L12 TiPd3 (Pm-3m), Na substituting for Ti, 25% Na / rVV10 (remark: doubtful: the average over energy may be far from the value at the Fermi level itself, and can even change the other way) / N(E) within ~0.4 eV of E_F: 0.681 states/eV per atom
B4 Ta1 V1 (11-20) (P6/mmm), 4.6 Å film / DFT-PBEsol / N(E) within ~0.2 eV of E_F: 0.432 states/eV per atom
ThPo2Br2 (C2/m) / PET-MAD-S 1.6 (machine-learned potential) / atomic volume: 36 Å³ per atom
TaPd2 (Immm) / r²SCAN+rVV10 / N(E) within ~0.4 eV of E_F: 0.558 states/eV per atom
YTlSSe (P63mc) / DFT-HSE06 / calculated minimum direct energy gap: 3.105 eV / hole effective mass (harmonic mean over directions): 0.313 m0
Nb2C (niobium hemicarbide) (P-3m1), niobium-site manganese, 1 in 18 / DFT-HSE06 (remark: doubtful) / total spin moment per cell: 3.114 μ_B
La1 Ni1 Pt4 (P-31m), neutral lanthanum monovacancy (next to 18 Pt), 36-atom cell, from the pure elements / DFT-PBEsol / formation enthalpy: 6.1 eV
Sb1 Sc2 Se1 (P-6m2) / PET-OMat-S (machine-learned potential) / C44: 56.46 GPa / Poisson's ratio ν_H in the Hill approximation: 0.268 / polycrystalline P-wave velocity: 4.896 km/s / polycrystalline shear wave velocity: 2.757 km/s / Θ_D (elastic): 318.4 K
Nb2 Pt1 Te6 (C2/m), freestanding sheet, 1 layer / BEEF-vdW / electron work function: 4.8 eV
Al4 Pt3 Rh1 (R3), neutral rhodium on the platinum site, 32-atom cell / DFT-r2SCAN / mean radial shift ⟨Δr⟩ of the defect's first neighbours (negative if inward): -0.016 angstrom / maximum host-atom displacement Δr_max: 0.032 angstrom
Pt2 Sc1 Zn1 (100) (I-4m2), 5.7 Å film / SevenNet-0 (machine-learned potential) / E_surf: 1.4 J/m2
Br12 Cs3 Pb4 Rb1 (Im-3m) / SCAN / average electron effective mass: 0.22 m0
D019 WIr3 (10-11) (P63/mmc), 16.1 Å film / DFT (LDA) / calculated band-gap energy: 0.0 eV
Cu1 Ni2 W1 (110) (P4/mmm), 3.8 Å film / r²SCAN+rVV10 / N(E) within ~0.2 eV of E_F: 1.026 states/eV per atom
MgY3Pd4 (P4/mmm), neutral Y-on-Mg antisite, 32-atom cell / DFT-r2SCAN / N(E) within ~0.4 eV of E_F: 0.504 states/eV per atom
Cs1 Cu1 Na1 P1 (P21/m), phosphorus-site selenium, 1 in 8 / DFT-PBEsol (remark: doubtful) / ΔE_sub: -0.5 eV
C4N2H12Cl (P21/c) / DFT-r2SCAN / calculated band-gap energy: 5.6 eV
Fe1 Mn3 Ni12 (Cmmm), neutral nickel monovacancy (site 4 of 5), 32-atom cell / BEEF-vdW / N(E) within ~0.4 eV of E_F: 0.960 states/eV per atom / near-E_F spin polarization: -13.37 % / total spin moment per cell: 39.04 μ_B / largest local magnetic moment (spin contribution): 3.422 μ_B
Al5 Ba5 Sn1 (P-6m2), aluminum-site gallium (4-fold site), 1 in 20 / rMS-RPBEl (remark: doubtful: it includes the strain energy of another functional's geometry) / ΔE_sub: -0.2 eV
Cs3 H5 Mn1 (I4/mcm), cesium-site potassium (8-fold site), 1 in 12 / r²SCAN+rVV10 / calculated widest gap in the density of states around E_F: 2.183 eV / calculated ε(lowest unoccupied) − ε(highest occupied): 2.183 eV
Se10 Sn2 Ta1 Ti2 (P3m1), neutral selenium on the tin site (site 2 of 2), 45-atom cell / r²SCAN+D3(BJ)+SOC / N(E) within ~0.4 eV of E_F: 0.296 states/eV per atom
F4 Fr5 H1 (I4/m) / DFT-PBEsol / calculated band-gap energy: 2.7 eV
Ca1 P2 Pd2 Sr1 (Pmm2) / DFT-HSE06 / bulk elastic modulus: 82 GPa
Cr1 Ti2 (I4/mmm) / DFT (LDA) / N(E) within ~0.2 eV of E_F: 1.757 states/eV per atom / average band velocity magnitude at E_F: 2.367 10⁵ m/s
Mn1 Ru6 V5 (010) (Cmmm), 12.6 Å film / DFT-PBEsol (remark: not the ground state) / average nearest-neighbor distance: 2.504 angstrom / film thickness measured between the outermost atomic centers: 10.69 angstrom / minimum distance between any two atoms: 2.409 angstrom
Mg2Zn4SSe5 (P3m1) / DFT-PBEsol / C13: 37.71 GPa / C33: 111.5 GPa / C44: 16.06 GPa / Poisson's ratio ν_H in the Hill approximation: 0.338
Ca1 O5 V2 (Pmmn), vanadium-site tantalum, 1 in 8 / DFT-r2SCAN / ΔE_sub: -0.1 eV
Al1 Co1 Cu1 Ir1, thin film exposing the (110) face, about 8 Å thick, with Ga for the outermost Al / DFT-PBEsol / net magnetization: 0.4 μB/atom
Mg15Si (P-6m2), neutral Mg vacancy (site 3 of 5), 48-atom cell / DFT-r2SCAN (remark: doubtful) / N(E) within ~0.4 eV of E_F: 0.363 states/eV per atom
Ga2 S2 Te2 Zn1 (P1), neutral sulfur monovacancy (site 2 of 2), 35-atom cell / PBEsol0 / calculated widest gap in the density of states around E_F: 2.756 eV / calculated ε(lowest unoccupied) − ε(highest occupied): 2.756 eV
P2 Pd7 Sn1 (Fmmm) / DFT-HSE06 / calculated band-gap energy: 0.0 eV
Br1 K5 O2 Pd1 (P4/mmm), potassium-site calcium (10-fold site), 1 in 20 / DFT-PBEsol / ΔE_sub: -0.7 eV